Calculated properties

CuFeO(PO$_{4}$) [Pnma, orthorhombic]; r2SCAN+U; magnetization M: 0.00 μ_B/atom
Ta$_{5}$Pd$_{2}$ [I4/mmm, tetragonal]; r2SCAN; atomic volume: 17.1 Å3/atom
BaCd2V2O8 [P-3]; r2SCAN+U; magnetization M: 0.00 μ_B/atom
CdZnSn$_{2}$Sb$_{4}$ [I-4, tetragonal], $\mathrm{Al_{i}}$ defect; a hydrogen-like model (on r2SCAN+rVV10's band mass) (remark: a hydrogen-like estimate); defect donor level below the conduction band edge: 0.00 eV; deepest defect energy level (above the VBM or below the CBM, whichever is closer): 0.00 eV